EuVSi2O7 (No. 5) | r2SCAN+U | site moments (Eu) 6.15 μB | site moments (V) 1.34 μB
La3Ir3Si (No. 12) | DFT (r2SCAN) | volume 23.1 Å³/atom